Simulation summary

According to OFR2, KRb4AuO2Te (P4/mmm, #123) has a mixing energy relative to K5AuO2Te and Rb5AuO2Te in the P4/mmm structure of 6.335 meV/atom.

At the r2SCAN+rVV10 level, K3Rb2AuO2Te (P-4m2, #115) (remark: doubtful: it includes the strain energy of another functional's geometry) shows a mixing energy relative to K5AuO2Te and Rb5AuO2Te in the P4/mmm structure of 10.94 meV/atom.

According to r2SCAN+rVV10, K2Rb3AuO2Te (Pmm2, #25) (remark: doubtful: it includes the strain energy of another functional's geometry) has a mixing energy relative to K5AuO2Te and Rb5AuO2Te in the P4/mmm structure of 9.118 meV/atom.